DFT (r2SCAN) run on Fe2CoInN [P4/mmm] finished: electrons per atom (filled shells, In 5p) = 2.5, band centre from the Fermi level (filled shells, In 5p) = -4.03 eV, electrons per atom (filled shells, N 2p) = 4.3, band centre from the Fermi level (filled shells, N 2p) = -6.75 eV
r²SCAN+rVV10 run on BaSn4Sb2 [No. 166] finished: electrons per atom (filled shells, Sb 5s) = 1.7, band centre from the Fermi level (filled shells, Sb 5s) = -9.34 eV, electrons per atom (filled shells, Sb 5p) = 3.8, band centre from the Fermi level (filled shells, Sb 5p) = -2.65 eV
DFT (r2SCAN) run on NbOF3 [No. 19] finished: electrons per atom (filled shells, Nb 4d) = 2.3, band centre from the valence band top (filled shells, Nb 4d) = -3.44 eV, electrons per atom (filled shells, O 2p) = 4.7, band centre from the valence band top (filled shells, O 2p) = -1.58 eV, electrons per atom (filled shells, F 2p) = 5.5, band centre from the valence band top (filled shells, F 2p) = -2.45 eV
DFT (r2SCAN) run on KEu(SeO4)2 [No. 2] finished: electrons per atom (filled shells, Se 4p) = 1.4, band centre from the valence band top (filled shells, Se 4p) = -5.22 eV, electrons per atom (filled shells, O 2p) = 4.8, band centre from the valence band top (filled shells, O 2p) = -2.05 eV
DFT (r2SCAN) run on YIrGa4 [No. 63] finished: electrons per atom (filled shells, Y 4d) = 2.1, band centre from the Fermi level (filled shells, Y 4d) = -2.76 eV, electrons per atom (filled shells, Ir 5d) = 8.1, band centre from the Fermi level (filled shells, Ir 5d) = -3.09 eV, electrons per atom (filled shells, Ga 4s) = 1.1, band centre from the Fermi level (filled shells, Ga 4s) = -6.59 eV
DFT (r2SCAN) run on Rh2VIn [P4/mmm] finished: electrons per atom (filled shells, In 5p) = 2.2, band centre from the Fermi level (filled shells, In 5p) = -4.11 eV
DFT (r2SCAN) run on BaSn4 [No. 139] finished: electrons per atom (filled shells, Ba 5p) = 6.0, band centre from the Fermi level (filled shells, Ba 5p) = -14.54 eV, electrons per atom (filled shells, Sn 5s) = 1.5, band centre from the Fermi level (filled shells, Sn 5s) = -7.34 eV, electrons per atom (filled shells, Sn 5p) = 2.8, band centre from the Fermi level (filled shells, Sn 5p) = -2.99 eV
DFT (r2SCAN) run on Ca12Cu6Ga [Im-3] finished: electrons per atom (filled shells, Cu 3d) = 9.9, band centre from the Fermi level (filled shells, Cu 3d) = -3.04 eV, electrons per atom (filled shells, Ga 4s) = 1.7, band centre from the Fermi level (filled shells, Ga 4s) = -5.41 eV, electrons per atom (filled shells, Ga 4p) = 3.7, band centre from the Fermi level (filled shells, Ga 4p) = -0.93 eV
r²SCAN+rVV10 run on C12H11BrN2O2 [No. 2] finished: electrons per atom (filled shells, C 2p) = 2.7, band centre from the valence band top (filled shells, C 2p) = -5.34 eV, electrons per atom (filled shells, H 1s) = 0.7, band centre from the valence band top (filled shells, H 1s) = -5.96 eV, electrons per atom (filled shells, O 2p) = 4.5, band centre from the valence band top (filled shells, O 2p) = -4.31 eV
r²SCAN+rVV10 run on Mg2GeBi [R3m] finished: electrons per atom (filled shells, Ge 4s) = 1.7, band centre from the Fermi level (filled shells, Ge 4s) = -8.28 eV, electrons per atom (filled shells, Ge 4p) = 3.8, band centre from the Fermi level (filled shells, Ge 4p) = -2.54 eV, electrons per atom (filled shells, Bi 6s) = 1.9, band centre from the Fermi level (filled shells, Bi 6s) = -10.96 eV
r²SCAN+rVV10 run on Ba2BiAlS5 [No. 36] finished: electrons per atom (filled shells, S 3p) = 5.0, band centre from the valence band top (filled shells, S 3p) = -1.79 eV
r²SCAN+rVV10 run on CsCuPuTe3 [Cmcm] finished: electrons per atom (filled shells, Cs 5p) = 6.0, band centre from the valence band top (filled shells, Cs 5p) = -8.54 eV, electrons per atom (filled shells, Cu 3d) = 9.8, band centre from the valence band top (filled shells, Cu 3d) = -2.13 eV, electrons per atom (filled shells, Pu 6d) = 2.5, electrons per atom (filled shells, Pu 5f) = 5.2
DFT (r2SCAN) run on MoRu3Ga2 [No. 123] finished: electrons per atom (filled shells, Ga 4p) = 2.1, band centre from the Fermi level (filled shells, Ga 4p) = -4.10 eV
r²SCAN+rVV10 run on La4Sb2AsN2 [No. 12] finished: electrons per atom (filled shells, N 2p) = 3.8, band centre from the Fermi level (filled shells, N 2p) = -1.80 eV
DFT (r2SCAN) run on HfMn2Si2 [No. 139] finished: electrons per atom (filled shells, Hf 5d) = 3.2, band centre from the Fermi level (filled shells, Hf 5d) = -2.85 eV, electrons per atom (filled shells, Mn 3d) = 5.9, band centre from the Fermi level (filled shells, Mn 3d) = -2.21 eV, electrons per atom (filled shells, Si 3p) = 3.1, band centre from the Fermi level (filled shells, Si 3p) = -4.00 eV
r²SCAN+U run on MnFe3Cr2(PO4)6 [No. 1] finished: electrons per atom (filled shells, Mn 3d) = 4.9, band centre from the valence band top (filled shells, Mn 3d) = -3.69 eV, electrons per atom (filled shells, Fe 3d) = 5.6, band centre from the valence band top (filled shells, Fe 3d) = -6.26 eV, electrons per atom (filled shells, Cr 3d) = 4.0, band centre from the valence band top (filled shells, Cr 3d) = -3.15 eV
DFT (r2SCAN) run on CrAl4 [No. 87] finished: electrons per atom (filled shells, Cr 3d) = 5.3, band centre from the Fermi level (filled shells, Cr 3d) = -1.89 eV, electrons per atom (filled shells, Al 3p) = 2.2, band centre from the Fermi level (filled shells, Al 3p) = -4.23 eV
r²SCAN+rVV10 run on TcC4H6S4 [No. 12] finished: electrons per atom (filled shells, Tc 4d) = 5.8, band centre from the valence band top (filled shells, Tc 4d) = -2.33 eV, electrons per atom (filled shells, C 2p) = 3.2, electrons per atom (filled shells, H 1s) = 0.7, band centre from the valence band top (filled shells, H 1s) = -6.25 eV, electrons per atom (filled shells, S 3p) = 4.2
DFT (r2SCAN) run on ordered USe0.5S0.5 [No. 166] finished: electrons per atom (filled shells, U 6d) = 2.4, electrons per atom (filled shells, U 5f) = 3.1, band centre from the Fermi level (filled shells, U 5f) = -0.56 eV, electrons per atom (filled shells, Se 4p) = 4.2, band centre from the Fermi level (filled shells, Se 4p) = -4.52 eV, electrons per atom (filled shells, S 3p) = 4.2
r²SCAN+U run on Cs2Mn3InF12 [No. 166] finished: electrons per atom (filled shells, In 5p) = 0.5, band centre from the Fermi level (filled shells, In 5p) = -5.86 eV, electrons per atom (filled shells, F 2p) = 5.7, band centre from the Fermi level (filled shells, F 2p) = -4.94 eV
r²SCAN+U run on PbNiCr2O8 [P-3m1] finished: electrons per atom (filled shells, Cr 3d) = 3.9, band centre from the valence band top (filled shells, Cr 3d) = -3.69 eV, electrons per atom (filled shells, O 2p) = 4.7, band centre from the valence band top (filled shells, O 2p) = -2.29 eV
DFT (r2SCAN) run on double perovskite LiLa2IrO6 finished: electrons per atom (filled shells, O 2p) = 4.8, band centre from the valence band top (filled shells, O 2p) = -3.37 eV
r²SCAN+U run on Zn3Cr4(PO4)6 [No. 2] finished: electrons per atom (filled shells, Zn 3d) = 9.9, band centre from the valence band top (filled shells, Zn 3d) = -4.71 eV, electrons per atom (filled shells, Cr 3d) = 4.0, band centre from the valence band top (filled shells, Cr 3d) = -2.51 eV, electrons per atom (filled shells, P 3p) = 1.0, band centre from the valence band top (filled shells, P 3p) = -6.02 eV
r²SCAN+rVV10 run on C11H8FN3O [No. 7] finished: electrons per atom (filled shells, N 2p) = 3.4, band centre from the valence band top (filled shells, N 2p) = -4.82 eV, electrons per atom (filled shells, F 2p) = 5.3, band centre from the valence band top (filled shells, F 2p) = -6.09 eV